## SrTiO3 crystallized in a perovskite lattice, (001) film clamped to the lattice of SrIrO3, space group Ima2, pseudocubic axes a ≤ b, single domain at 0 K and fixed strain
r²SCAN+rVV10 with PBEsol's Born charges and ε∞ results
remark: this method missed its lab check; the cell is polar, so this may be a frozen ferroelectric's response; omits the quantum motion that keeps real SrTiO3 non-polar
relative permittivity normal to the film between −1 and +1 MV/cm: 155
out-of-plane ΔP at 1 MV/cm: 13.67 μC cm⁻²
out-of-plane energy storage density at 1 MV/cm: 5.90 J/cm³